Computed values

formula, space group, case, theory, remark, result
the reaction 5 MoO2Cl2(g) + 18 SiH3N(CH3)2(g) → Mo5Si3(s) + 18 HN(CH3)2(g) + 5 SiCl2(g) + 10 SiO(g) + 18 H2(g), -, -, r2SCAN+rVV10//rev-vdW-DF2, "this method missed its lab check, putting depositions too far uphill", reaction energy (electronic) 20.38 eV; Gibbs free energy of reaction at 200 °C and 1 bar partial pressure of each gas 3.28 eV; Gibbs free energy of reaction at 300 °C and 1 bar partial pressure of each gas -0.25 eV; Gibbs free energy of reaction at 400 °C and 1 bar partial pressure of each gas -3.75 eV
monoclinic HfO2, -, "W at an interstitial site (W_i), charge +4, atom: O with 1 W at 2.17 Å, 3 Hf at 2.19 to 2.25 Å and 3 O at 2.41 to 2.63 Å, 2.2 Å from the defect", r2SCAN ΔSCF, such values missed their lab check; the ground state's spin is unsure, O 1s core-level shift relative to the same site in the perfect crystal 1.21 eV; O 1s XPS chemical shift vs. the mean of all oxygen sites in the defect-free crystal 1.46 eV; initial-state O 1s binding-energy shift with respect to the corresponding site in the pristine crystal 1.43 eV; final-state contribution to the O 1s core-level shift relative to the same site in the perfect crystal -0.22 eV
substitutional Al on the Ru site at the Σ5(310)[001] symmetric tilt grain boundary of CsCl-type RuAl, -, segregant areal density 1.18 nm^-2, RPBE, not checked against measurements, "segregation energy relative to the equivalent site in bulk RuAl (negative if bound), most stable site -0.98 eV"
reaction HI* → H* + I* on Al/Sc-terminated Al3Sc(111) precovered with 6.0 I per nm², -, in-plane cell area 1.16 nm², rev-vdW-DF2, not checked against measurements, "reaction energy relative to isolated adsorbed species, without coadsorbate interactions -1.23 eV"
[Co(NO3)3(H2O)3]- (solvent: water), -, "octahedral, quartet, ligand bound by 3 O; ligand, in any protonation state: nitrate", ωB97M-V/SMD//B3LYP-D4 with no outer waters, -, highest occupied molecular orbital (HOMO) energy -10.123 eV; LUMO level (possibly a diffuse orbital) 0.385 eV; ΔG_solv (implicit solvent) -243.9 kJ mol⁻¹; electric dipole moment μ (centre-of-mass origin) 14.72 D
elementary step CH3CH(CH3)OH* → CH3C(CH3)OH* + H* on PF3-covered Ru(0001) with 2.9 preadsorbed PF3 per nm², -, in-plane cell area 1.02 nm², harmonic transition-state theory on rev-vdW-DF2, "this method missed its lab check on clean surfaces' barriers; any barrier to entering the layer is left out; may be too fast, as any rise to the separated fragments isn't counted", "base-10 logarithm of the reaction probability per incident gas molecule at 300 °C, if not blocked by the layer -1.4"
α-cristobalite SiO2(101) with 4.9 F atoms per nm², -, "ligand transfer F* + WCl6 → Cl* + WFCl5, which hands Cl to a top Si atom (originally bonded to 3 O and 1 F), surface area of 1.63 nm² per cell", ωB97M-V//r2SCAN+rVV10, not checked against measurements, "adsorption energy before reaction (negative if bound) -0.46 eV; reaction energy from the separated reactants to the separated products 0.22 eV; energy of reaction from the isolated reactants to the adsorbed products, without desorption -0.24 eV; desorption energy (E_des) of the gas-phase product 0.46 eV"
hydroxylated monoclinic ZrO2(001) surface bearing 7.5 bridging OH per nm², -, "reaction O-Ti(OiPr)3* + H2O → O-Ti(OH)(OiPr)2* + iPrOH (co-reactant's ligand exchange; following O-H* + Ti(OiPr)4 → O-Ti(OiPr)3* + iPrOH; the grafted Ti is bonded to two O and one OH of the surface), in-plane supercell area of 1.07 nm²", HSE06-D3(BJ)//r2SCAN+rVV10, r2SCAN+rVV10 missed its lab check on barriers; a lower path may exist; the barrier may be largely the molecule's release from another site, intrinsic activation energy (adsorbed state to transition state) 1.56 eV; energy of the activated complex with the isolated reactants taken as zero 0.72 eV; reverse energy barrier from the product state before desorption 1.37 eV
amorphous In-Ga-Zn oxide (In:Ga:Zn = 4:1:1), -, "In atom (bonded to 5 O at 2.06 to 2.31 Å) (the higher in coupling of 2 such), defect-free, quenched sample 5", r2SCAN with semicore states, "such values missed their lab check, which had only other elements; a learned potential made the glass", indium-115 quadrupolar coupling C_Q 467 MHz
diamond-cubic Ge, Fd-3m, "C on Ge's site next to a vacancy of Ge, at the measured lattice, charge -3, spin 1/2, about Cs symmetry, nucleus: Ge with 4 Ge at 2.44 to 2.48 Å, 3.55 Å from the atom with the most spin", r2SCAN on HSE06 geometries, the isotropic part lacks core polarization, ⁷³Ge Fermi contact hyperfine interaction -12.6 MHz; ⁷³Ge anisotropic hf coupling A_aniso (A∥ = A_iso + 2A_aniso) -2.50 MHz
gaseous AcOEt, -, name: ethyl acetate, ωB97M-V//ωB97X-D3(BJ), the ion is at best metastable, O 2p component of the MO hosting the attached electron after dissociation of the anion 85 %; C 2p component of the MO hosting the attached electron after dissociation of the anion 10 %
wurtzite AlN, -, "Be–Mg defect pair (BeAl–MgAl), most stable geometry for each charge state", HSE06 hybrid DFT, not checked against measurements, "ΔEf (q = 0) at a hydrostatic volume change ΔV/V0 = -1.5% 72 meV; ΔEf (q = 0) at a hydrostatic volume change ΔV/V0 = +1.5% -81 meV; ΔE_form (-2% biaxial strain, (001) plane, q = 0) 43 meV; ΔE_form (+2% biaxial strain, (001) plane, q = 0) -117 meV; change in defect formation energy at -1% strain under uniaxial stress along [100] for charge state 0, most favorable orientation -11 meV; change in defect formation energy at +1% strain under uniaxial stress along [100] for charge state 0, most favorable orientation -35 meV"